Calculated properties

- Cl diffusion along the Σ5 (001) twist grain boundary in bcc Mo: RPBE (remark: the same calculation in r2SCAN missed its lab check) Em of the Cl–vacancy complex on Mo sites, ∥ [310] 1.44 eV, Em of the Cl–vacancy complex on Mo sites, ∥ [-130] 1.44 eV, Cl interstitial(cy) migration barrier along [310] 1.30 eV, Cl interstitial(cy) migration barrier along [-130] 1.30 eV